Boltzmann equation in r2SCAN+U gives Co2 O4 V1 (P4₁, No. 76) (temperature: 300) a mean relative phonon linewidth at room temperature (r2SCAN+U) of 2.2 % and a proportion of κ_lat due to intermode phonon tunnelling at room temperature (Boltzmann transport, r²SCAN+U) of 5.59 %.